First-principles data

When the magnesium–fluorine complex (Mg_Al–F_O) in theta-aluminium oxide (charge -1, spin 1/2, on the O site with 3 Al at a mean 1.83 Å and the Al site with 6 O at a mean 1.93 Å, about C1 symmetry, nucleus: O with 2 Al at 1.74 to 1.79 Å and 1 Mg at 1.99 Å, 3.46 Å from the atom with the most spin) is calculated with r²SCAN on HSE06 geometries (remark: this charge is never the stable one), the nuclear quadrupole coupling constant of ¹⁷O is -1.98 MHz and the net unpaired spin inside the atomic Voronoi polyhedron is 0.054 electrons.
We ran DFT-HSE06 on an iridium-for-hafnium substitution in baddeleyite-type hafnium dioxide (charge -2, spin 1/2, about C1 symmetry, nucleus: O with 3 Hf at 2.04 to 2.13 Å, 3.03 Å from the atom with the most spin) (remark: this charge is never the stable one; the sign means little, as η is near 1) and found that its nuclear quadrupole coupling constant of ¹⁷O is 0.72 MHz and its asymmetry parameter η is 0.94.
We ran r²SCAN on HSE06 geometries on the vacancy–scandium complex (V_O–Sc_Zr) in monoclinic zirconium oxide (P2_1/c, monoclinic) (charge 0, spin 1/2, on the O site with 3 Zr at a mean 2.09 Å, about C1 symmetry, nucleus: O with 4 Zr at 2.11 to 2.28 Å, 4.97 Å from the atom with the most spin) (remark: the sign means little, as η is near 1) and found that its nuclear quadrupole coupling constant of ¹⁷O is -0.67 MHz.
When the tungsten–lanthanum complex (W_Hf–La_Zr) in hafnium zirconate (HfZrO4) (Pc, monoclinic) (polar orthorhombic phase, Hf and Zr in alternate (001) planes, charge -2, spin 3/2, about C1 symmetry, nucleus: O with 2 Zr at 2.01 to 2.14 Å and 1 W at 2.06 Å, 2.06 Å from the atom with the most spin) is calculated with r²SCAN on HSE06 geometries (remark: the sign means little, as η is near 1), the nuclear quadrupole coupling constant of ¹⁷O is -2.03 MHz.